DFT results

CuAu-ordered InCuSe₂, Zn on the In site (Zn_In), 1-in-8 replacement / WC / calculated energy separation between the highest filled and lowest empty states 0.000 eV
(001)-oriented AlLiSi surface (P4/nmm), slab thickness = 13.2 Å / PBEsol / specific surface energy 0.42 J m⁻²